Ta$_2$Pd$_3$Ag (P4mm) / DFT-PBEsol / calculated electronic band gap: 0.00 eV
BaMg2Cu2 (I4/mmm), on the lattice of CaMg2Cu2 / DFT-HSE06 / frequency of the lowest Γ-point optical mode (negative values denote imaginary frequencies): 109.3 cm^-1
GaAlBP$_3$ (P3m1), +0.75% biaxial strain in the (0001) plane / rSCAN / mean atomic volume: 17.8 Å³/atom
InGa6N4Sb3 (Cm) / DFT-r2SCAN / mean atomic volume: 18.2 Å³/atom